{"formula": "Ba3Sn2PbO9", "sg": "P-3m1", "xc": "GGA-PBEsol", "volume [Å3/atom]": 15}
{"formula": "Li2ScMnSe4", "sg": "P2/m", "xc": "HSE06", "volume [Å3/atom]": 20}
{"formula": "GaLuSe2", "sg": "R-3m", "xc": "GGA-PBEsol", "volume [Å3/atom]": 24}
{"formula": "AgHf2Ti", "sg": "P4/mmm", "xc": "GGA-PBEsol", "volume [Å3/atom]": 19}
{"formula": "CdHg4SeTe4", "sg": "R3m", "xc": "Stillinger-Weber (force field)", "volume [Å3/atom]": 33}
{"formula": "Cs2F6InRb", "sg": "Fm-3m", "xc": "r²SCAN", "volume [Å3/atom]": 21}
{"formula": "Hg3Mg2Te8Zn3", "sg": "P3m1", "xc": "GGA-PBEsol", "volume [Å3/atom]": 32}
{"formula": "CGe2Sn", "sg": "R3m", "case": "P = 2 GPa", "xc": "r²SCAN", "volume [Å3/atom]": 19}